{"compound": "zircon (ZrSiO4)", "system": "Mo_i defect, atoms exchanged with reservoirs of the pure elements", "method": "HSE06", "remark": "a lower state may be missing; an unsure finite-size correction; a hybrid suits this metal reservoir poorly; not checked against measurements", "formation energy with Fermi level at valence band top (charge +6) [eV]": -9.50}
{"compound": "SiO2(101) (α-cristobalite, 4.9 single silanols/nm²)", "system": "reaction O-GeH3* + H2O → O-GeH2(OH)* + H2 (co-reactant's ligand exchange; following O-H* + Ge2H6 → O-GeH3* + GeH4; the grafted Ge is bonded to one O of the surface; GeH3 = germyl), simulation box cross-sectional area: 1.63 nm2", "method": "transition-state theory on HSE06-D3(BJ)//r²SCAN+rVV10 with a ωB97M-V cluster correction", "remark": "r2SCAN+rVV10 missed its lab check on barriers", "log10 of the rate of crossing the barrier in s⁻¹ (from the gas at 1 Torr, per free site, 100 °C)": -18.1, "log10 of the rate of crossing the barrier in s⁻¹ (from the gas at 1 Torr, per free site, 200 °C)": -14.3, "log10 of the rate of crossing the barrier in s⁻¹ (from the gas at 1 Torr, per free site, 300 °C)": -11.9, "log10 of the rate of crossing the barrier in s⁻¹ (from the gas at 1 Torr, per free site, 400 °C)": -10.1, "log10 of the rate constant of crossing the barrier in s⁻¹ (from the adsorbed state, 100 °C)": -15.9, "log10 of the rate constant of crossing the barrier in s⁻¹ (from the adsorbed state, 200 °C)": -10.4}
{"compound": "gallium nitride (GaN)", "space_group": "P6_3mc", "system": "interstitial nickel at an a-type threading edge dislocation (TED), Burgers vector 1/3⟨11-20⟩, line along [0001], glide plane (1-100), core structure: 5/7 ring, one defect per 10.4 Å of line", "method": "HSE06 on r²SCAN geometries", "remark": "the same calculation in r2SCAN missed its lab check in Si", "binding energy to the dislocation (positive if they attract, Fermi level 1.6 eV above the valence band) [eV]": 3.82, "binding energy to the dislocation (positive if they attract, Fermi level 2.8 eV above the valence band) [eV]": 4.89}
{"compound": "wurtzite BeO", "space_group": "P6_3mc", "system": "Pt_i defect", "method": "r2SCAN", "distance from the Pt atom to its nearest neighbour, O (charge +4) [Å]": 1.95, "distance from the Pt atom to its nearest neighbour, O (charge +3) [Å]": 1.98, "distance from the Pt atom to its nearest neighbour, O (charge +2) [Å]": 1.90, "distance from the Pt atom to its nearest neighbour, O (charge +1) [Å]": 1.89, "distance from the Pt atom to its nearest neighbour, O (charge 0) [Å]": 1.91, "distance from the Pt atom to its nearest neighbour, Be (charge -2) [Å]": 2.02}
{"compound": "gas-phase ligand exchange Ti(N(CH3)2)2Cl2 + Si2H6 → TiH(N(CH3)2)2Cl + SiH3SiH2Cl", "method": "PBE0-D3(BJ)//ωB97X-D3(BJ)", "remark": "not checked against measurements", "reaction enthalpy at 298 K [kJ/mol]": 109.2}
{"compound": "bilayer of α-In2Se3-type Al2Te3 (fourfold side up) on α-In2Se3-type Al2Te3 (fourfold side down) in AbBcA CaBbC stacking", "system": "site order: bottom to top, uppercase = anion", "method": "rev-vdW-DF2", "remark": "not checked against measurements", "interlayer shear mode of rigid layers [cm-1]": 10.9, "interlayer breathing mode of rigid layers [cm-1]": 21.1}
{"compound": "gaseous Hf(CH3CH2O)F3", "method": "ωB97X-D3(BJ)", "dipole moment [D]": 3.23}
{"compound": "anatase (TiO2)", "system": "Mg_Ti–N_O center, charge 0, spin 1/2, about Cs symmetry, nucleus: Ti with 5 O at 1.77 to 2.06 Å and 1 N at 2.02 Å, 2.02 Å from the atom with the most spin", "method": "r²SCAN on HSE06 geometries", "remark": "the sign means little, as η is near 1", "quadrupole coupling eQVzz/h of ⁴⁷Ti [MHz]": 36.8}
{"compound": "a 6-layer stack of BN in Ab Bc Ca Bc Ca Bc stacking", "system": "sites lettered from the bottom, anions in capitals", "method": "optB86b-vdW", "remark": "not checked against measurements", "mean electrostatic potential at layer 2's atoms minus layer 1's (from the bottom) [mV]": 163.3, "mean electrostatic potential at layer 3's atoms minus layer 2's (from the bottom) [mV]": 141.2, "mean electrostatic potential at layer 4's atoms minus layer 3's (from the bottom) [mV]": -134.6, "mean electrostatic potential at layer 5's atoms minus layer 4's (from the bottom) [mV]": 133.0, "mean electrostatic potential at layer 6's atoms minus layer 5's (from the bottom) [mV]": -156.9}
{"compound": "interstitial H near the interface of SiO2 on relaxed Si0.5Ge0.5(001)", "system": "8.6 Å deep in Si0.5Ge0.5 from interface 1, bonded to 2 Si in the +1 charge state and to 1 Si in the -1 state", "method": "HSE06", "remark": "one site in one model; shallow levels aren't counted", "stable charge with the Fermi level at the VBM of Si0.5Ge0.5 [e]": 1, "stable charge with the Fermi level at the CBM of Si0.5Ge0.5 [e]": -1}
{"compound": "clean, distorted cubic TaN(100) surface", "system": "F atom (bonded to W, and to Ta of the surface; F-W 2.02 Å, F-surface Ta 2.33 Å) of intact adsorbed WF6, 0.65 nm⁻² coverage", "method": "RPBE ΔSCF on r²SCAN+rVV10 geometries", "remark": "not checked against measurements; the thin slab distorts; the surface is metastable, as it has a lower form; a lower magnetic state wasn't used; the slab is probably too thin, so it may be 0.4 eV off; a bond of the surface opens", "core-level F 1s binding-energy shift (relative to F bonded to W in gaseous WF6, after adding the adsorbate-free surface's work function) [eV]": -5.63}
{"compound": "oxidation of the Ge–H bond in the Ge cluster model GeH(GeH3)(OH)-H by H2O2 in aqueous solution", "system": "3 extra explicit H2O, [etchant] = 1 M, multistep oxidation pathway", "method": "ωB97M-V/C-PCM//B3LYP-D4", "remark": "this method missed its lab check", "Gibbs energy of the reactant complex relative to the separated reactants (25 °C) [kJ/mol]": 26.2, "Gibbs energy of the first transition state relative to the separated reactants (Ge-O forms and 2 H transfers, 25 °C) [kJ/mol]": 99.5, "Gibbs energy of the intermediate relative to the separated reactants (adduct, 25 °C) [kJ/mol]": 97.7, "Gibbs energy of the second transition state relative to the separated reactants (H-O forms, Ge-H breaks and O-O breaks, 25 °C) [kJ/mol]": 160.7, "Gibbs energy of the product complex relative to the separated reactants (25 °C) [kJ/mol]": -363.4}
{"compound": "adsorbed BF3 on a bare β-Si3N4 (0001) surface", "system": "coverage 0.67 per nm², reacted: split into BF2 (on N and Si) and F (on Si), 1 B-F bond opened", "method": "HSE06-D3//r²SCAN+rVV10", "remark": "not checked against measurements; the surface is metastable, as it has a lower form; other products may be lower", "reactive adsorption energy from the gas (negative if exothermic) [eV]": -4.24}
{"compound": "sapphire (Al2O3)", "system": "Mo_Al defect, charge 0, spin 3/2, about C3 symmetry, nucleus: Al with 6 O at 1.84 to 1.97 Å, 2.84 Å from the atom with the most spin, mean of 3 alike", "method": "HSE06", "quadrupole coupling eQVzz/h of ²⁷Al [MHz]": -1.91, "field-gradient asymmetry η": 0.52, "net spin on the atom (in its Voronoi cell) [electrons]": 0.004, "net s spin on the atom (in its PAW sphere) [electrons]": 0.001, "net p spin on the atom (in its PAW sphere) [electrons]": -0.001, "net d spin on the atom (in its PAW sphere) [electrons]": 0.001}
{"compound": "MoC", "space_group": "P-6m2", "system": "dissolved Hf, rich limits set by the pure elements or spontaneous vacancies, ignoring other compounds", "method": "PBEsol on r²SCAN geometries", "remark": "the same calculation in r2SCAN missed its lab check", "equilibrium activation energy of diffusion by Mo vacancies, from its most stable site (Mo-rich) [eV]": 9.02, "equilibrium activation energy of diffusion by Mo vacancies, from its most stable site (C-rich) [eV]": 8.57}
{"compound": "α-AlF3(01-12) at its sixfold site", "system": "reaction Al* + 3 F* + 3 Zn(C2H5)2(g) → Al vacancy + Al(C2H5)3(g) + 3 ZnF(C2H5)(g) at a top Al atom (originally bonded to 6 F), 1.92 nm² cell", "method": "ωB97M-V//r²SCAN+rVV10", "remark": "r2SCAN+rVV10 missed its lab check on which materials etch", "overall reaction energy per atom removed [eV]": 7.82}
{"compound": "Si–O bond cleavage in Si(OSiH3)(OH)F-OSiH3 (a cluster model of SiO2) by H3PO4 together with H3O⁺ in aqueous solution", "system": "reactants plus 3 explicit H2O, preformed etchant complex conc. 1 M, associative mechanism", "method": "ωB97M-V/C-PCM//B3LYP-D4", "remark": "this method missed its lab check", "Gibbs energy barrier at 25 °C (largest rise from the reactants or any minimum reached first) [kJ/mol]": 86.4, "log10 of the Eyring rate per bond in s⁻¹ (25 °C, 1 mol/L of preassociated etchant)": -2.3}
{"compound": "SiH3N(CH3)2* on Si-terminated PtSi(011) (b < a < c) at a preadsorbed F coverage of 5.1 nm⁻²", "system": "slab area 1.58 × 10⁻¹⁴ cm² per cell", "method": "optB88-vdW//rev-vdW-DF2", "remark": "the same calculation in rev-vdW-DF2 missed its lab check on clean surfaces", "adsorption energy (negative if bound) [eV]": -0.78, "change in adsorption energy from the clean surface (positive if weaker) [eV]": 0.65}
{"compound": "a regular Si-Si bond with added OH near the interface of Si4O5N2 on Si(001)", "system": "1.0 Å into the Si from interface 1", "method": "HSE06", "remark": "one site in one model; one charge is only metastable; a lower structure may be missing; its rebonding leaves an atom further out short of a bond; the defect moves or rebonds away from this site; this method missed its lab check", "transition level above valence band of Si (+1/0) [eV]": 1.67}
{"compound": "one additional B atom incorporated in an amorphous WN matrix", "system": "one simulation cell, top saddle of the lowest-energy percolating diffusion path, with N at 1.46 Å and W at 2.07, 2.15, 2.39 Å, ZPE neglected", "method": "PBEsol on rescaled r²SCAN geometries", "remark": "not checked against measurements; a most stable site has a host atom moved to another place, and a lower one may have been missed; an unconverged hop may be higher; for H in metallic glasses such barriers are mostly above the measured ones; a learned potential made the glass", "activation energy of diffusion [eV]": 3.55}
{"compound": "HfO2 with the monoclinic P21/c structure and dual cation substitution by Al (3.12%) and P (3.12%)", "system": "0 GPa, Hf30AlPO64 quasirandom supercell, single configuration", "method": "r²SCAN+rVV10", "remark": "not checked against measurements", "Hill bulk modulus [GPa]": 214, "Hill shear modulus [GPa]": 95}
{"compound": "hydrogenated amorphous silicon carbide (SiC:H) with 42% H (modelled as Si40C44H60)", "system": "reaction Si-CH3 + HBr → Si-Br + CH4 of one molecule with one Si-CH3 bond, at one 1.87 Å bond picked for a low transition state, with the attacked Si bonded to 1 H and 3 C, and the leaving C to 3 H and 1 Si at angles of 107°, 112° and 114° to the bond", "method": "PBE0-D3(BJ) on r²SCAN+rVV10 geometries", "remark": "barely checked against measurements; the glass is a bond-switching model; probably about 0.2 eV too low, to judge by coupled cluster on molecules; a higher saddle may lie on the way", "transition-state energy (relative to the free gas and the empty glass) [eV]": 0.70, "activation barrier (from the molecule's lowest state beside the bond) [eV]": 0.74}
{"compound": "p(2×2)-reconstructed Ge(100) slab (initially adsorbate-free, tilted dimers) with HCl added at an areal density of 3.1 nm⁻²", "system": "recoil ejection of Cl from the surface, 4.051 eV primary knock-on atom Cl in the topmost position, 1 Cl–Ge bond to the slab, directed along the normal toward vacuum, 1.28 nm² cell, 0 K, one simulation", "method": "r²SCAN molecular dynamics", "magnetic moment within the Cl's atomic spheres (at 13.11 fs) [μB]": 0.00, "magnetic moment within the Cl's atomic spheres (at 26.3 fs) [μB]": 0.00, "magnetic moment within the Cl's atomic spheres (at 41.7 fs) [μB]": 0.00, "magnetic moment within the Cl's atomic spheres (at 61.5 fs) [μB]": 0.38, "magnetic moment within the Cl's atomic spheres (at 87.9 fs) [μB]": 0.45}
{"compound": "amorphous InGaZnO4 surface model (OH coverage = 6.9 nm⁻²)", "system": "band of the bend of OH bonded to two Zn (mixed with the bend of OH bonded to Ga and In; the lower in wavenumber of 2 such; one mode per cell) at the reacting site after the step O-H* + O-WF5* → (O)2WF4* + HF (earlier: WF6 binds at O-H and loses F as HF), computational cell 1.2 nm² in area", "method": "rev-vdW-DF2", "remark": "such values missed their lab check in r2SCAN+rVV10; one small patch, and a learned potential made the glass; the product may have lower forms", "harmonic wavenumber [cm-1]": 696}